First-principles data

Task: estimate the a learned potential, Reuss's bound at 300 K, on a structure that the potential relaxed and DFT didn't result for Re3C in #194.
Answer: bulk modulus in the Reuss approximation at 300 K computed with a machine-learned force field 376.8 GPa

Q: What does PET-OMAD, Reuss's bound at 300 K (on a structure that the potential relaxed and DFT didn't) give for LiHg2Cd in #63?
A: The bulk modulus in the Reuss approximation at 300 K computed with a machine-learned force field is 40 GPa.

Task: estimate the PET-OMAD, Reuss's bound at 300 K (on a structure that the potential relaxed and DFT didn't) result for NbOs3 in #194.
Answer: bulk modulus in the Reuss approximation at 300 K computed with a machine-learned force field 307 GPa

Task: estimate the PET-OMat, Reuss's bound at 300 K (on a structure that the potential relaxed and DFT didn't) result for Li2UF6 in #150.
Answer: bulk modulus in the Reuss approximation at 300 K computed with a machine-learned force field 44 GPa

Task: estimate the a learned potential, Reuss's bound at 300 K, on a structure that the potential relaxed and DFT didn't result for BaCd4As12 in Im-3.
Answer: bulk modulus in the Reuss approximation at 300 K computed with a machine-learned force field 58.9 GPa

Q: What does a learned potential, Reuss's bound at 300 K, on a structure that the potential relaxed and DFT didn't give for Tb2CdTl3 in #156?
A: The bulk modulus in the Reuss approximation at 300 K computed with a machine-learned force field is 61.3 GPa.

Task: estimate the a learned potential, Reuss's bound at 300 K, on a structure that the potential relaxed and DFT didn't result for Mg2Ir3Si in P63/mmc.
Answer: bulk modulus in the Reuss approximation at 300 K computed with a machine-learned force field 182.4 GPa

Task: estimate the a learned potential, Reuss's bound at 300 K, on a structure that the potential relaxed and DFT didn't result for InMo3Te3 in #176.
Answer: bulk modulus in the Reuss approximation at 300 K computed with a machine-learned force field 33.5 GPa